First-principles data

compound  space group  theory  surface energy [J/m²]
BiLa$_{3}$Te$_{2}$ (01$\bar{1}$2) surface  #164  r2SCAN meta-GGA  0.47